Simulation summary

Crystal & Space group & System & Functional & Remark & Formation energy from the elements [eV per atom] \\
\hline
Ta2SrBa3O9 & P-3m1 & - & GGA-PBEsol & - & -3.10 \\
AuKCl2 & C2/m & - & LDA & doubtful: it includes the strain energy of another functional's geometry & -1.10 \\
IrCuS2 & P21/m & - & GGA-PBEsol & - & -0.32 \\
TiNaK2OF5 & I4mm & - & HSE & - & -3.18 \\
CrMo4Nb & P4/mmm & - & MACE-MPA-0 (machine-learned potential) & - & -0.01 \\
ZnCd2Te3 & Cmc21 & - & HSE & - & -0.59 \\
ScNiAl2 & Cmcm & - & GGA-PBEsol & - & -0.67 \\
InSc2LuYN5 & C2 & - & HSE & - & -1.54 \\
Ti4TaC5 & I4/m & - & PET-OMat-S (machine-learned potential) & - & -0.88 \\
Sn2MoHfSe8 & C2/m & freestanding sheet, 1 monolayer & r²SCAN & not the ground state; doubtful: it includes the strain energy of another functional's geometry & -0.65 \\
Cd2Zn2Ca3 & Immm & - & HSE & - & -0.26 \\
GaMg8 & I4/mmm & - & LDA & doubtful: it includes the strain energy of another functional's geometry & -0.03 \\